HSE06 hybrid DFT gives PdZn (Pmmn) a DOS within ~0.2 eV of EF of 0.243 states/eV per atom, a mean magnitude of the group velocity on the Fermi surface of 10.41 10⁵ m/s, an isotropic shear modulus μ (Hill approximation) of 23.13 GPa, a Young's modulus E in the Hill approximation of 65.28 GPa, a ν_VRH of 0.411 and a longitudinal wave speed cL in a polycrystal of 3.967 km s⁻¹.
HSE06 hybrid DFT predicts that MnFeRhGe (F-43m) (remark: doubtful: the run may have ended in a false, metastable or unconverged electronic or spin state) has a DOS within ~0.2 eV of EF of 0.860 states/eV per atom, a DOS spin polarization near EF of -60.90 % and a largest atomic spin magnetic moment of 3.951 μB.
SCAN gives CrB3 (R-3m) a DOS within ~0.2 eV of EF of 0.336 states/eV per atom.
GGA-PBEsol predicts that YNi2P2 (P4/nmm) has a DOS within ~0.2 eV of EF of 0.331 states/eV per atom.
v2-sregTM gives SrAg2Pt (Cmcm) (on the lattice of SrMg2Pt) a DOS within ~0.2 eV of EF of 0.348 states/eV per atom.
LAK gives Mg6Pd2AlGa (Pmm2) (+0.5% [010] uniaxial strain) a DOS within ~0.2 eV of EF of 0.333 states/eV per atom.
HSE06 hybrid DFT gives KCu4Bi3 (P4/mmm) a DOS within ~0.2 eV of EF of 0.180 states/eV per atom.
MS2 predicts that Ti2Au2C (R-3m) has a DOS within ~0.2 eV of EF of 0.449 states/eV per atom.
DFT-LDA gives Ce4Pt3Au (Pmm2) a DOS within ~0.2 eV of EF of 3.472 states/eV per atom, a DOS spin polarization near EF of 50.30 % and a largest atomic spin magnetic moment of 0.447 μB.
r2SCAN-L predicts that Ru2Al3 (I4/mmm) (-0.75% uniaxial strain along [100]) (remark: doubtful: the average over energy may be far from the value at the Fermi level itself, and can even change the other way) has a DOS within ~0.2 eV of EF of 0.255 states/eV per atom.
DFT-LDA gives ZrAgAl (P-62m) a DOS within ~0.2 eV of EF of 0.420 states/eV per atom.
GGA-PBEsol gives TiCoPtZn (F-43m) (using the TiCoNiZn cell parameters) a DOS within ~0.2 eV of EF of 0.562 states/eV per atom, a mean magnitude of the group velocity on the Fermi surface of 3.046 10⁵ m/s, a DOS spin polarization near EF of 17.58 %, a C11 of 316.1 GPa, a C12 of 326.5 GPa and a C44 of 146.8 GPa.
HSE06 hybrid DFT gives TiPd2 (I4/mmm) a DOS within ~0.2 eV of EF of 0.425 states/eV per atom and a mean magnitude of the group velocity on the Fermi surface of 4.902 10⁵ m/s.
AM05 predicts that KScRu2O6 (P4/mmm) (pressure: 3 GPa) has a DOS within ~0.2 eV of EF of 0.588 states/eV per atom.
HSEsol predicts that Zr2PdMn3Al2 (P3m1) has a DOS within ~0.2 eV of EF of 0.326 states/eV per atom, a DOS spin polarization near EF of 0.16 % and a largest atomic spin magnetic moment of 4.256 μB.
r2SCAN meta-GGA gives In4AsSb3 (R3m) a DOS within ~0.2 eV of EF of 0.034 states/eV per atom.
r2SCAN meta-GGA predicts that NbW2Mo4 (I4mm) has a DOS within ~0.2 eV of EF of 0.418 states/eV per atom.
r2SCAN meta-GGA predicts that CdV2Se4 (C2/m) (using the MgV2Se4 cell parameters) has a DOS within ~0.2 eV of EF of 0.436 states/eV per atom.
PBEsol+D3(BJ) predicts that Au3SiTe4 (I-42m) has a DOS within ~0.2 eV of EF of 0.479 states/eV per atom.
BLYP predicts that Mo2IrCo (P4/mmm) has a DOS within ~0.2 eV of EF of 0.599 states/eV per atom and a mean magnitude of the group velocity on the Fermi surface of 5.678 10⁵ m/s.
GGA-PBEsol predicts that La2Rh4PdBi3 (P-4m2) has a DOS within ~0.2 eV of EF of 0.457 states/eV per atom, an isotropic shear modulus μ (Hill approximation) of 27.50 GPa, a Young's modulus E in the Hill approximation of 76.27 GPa, a C11 of 137.5 GPa, a C12 of 104.0 GPa and a C13 of 94.30 GPa.
DFT-LDA predicts that Fe3Pt2Pd3 (P-4m2) has a DOS within ~0.2 eV of EF of 0.976 states/eV per atom, a DOS spin polarization near EF of -47.43 % and a largest atomic spin magnetic moment of 2.998 μB.
GGA-PBEsol predicts that Mn2Ru4SiGe (P4/mmm) (on the lattice of Mn2Co4SiGe) has a DOS within ~0.2 eV of EF of 0.527 states/eV per atom, a DOS spin polarization near EF of 78.99 %, an isotropic shear modulus μ (Hill approximation) of 200.4 GPa, a Young's modulus E in the Hill approximation of 529.0 GPa, a C11 of 793.4 GPa and a C12 of 273.8 GPa.
HSE06 hybrid DFT gives CoAl2Sn2 (C2/m) a DOS within ~0.2 eV of EF of 0.299 states/eV per atom.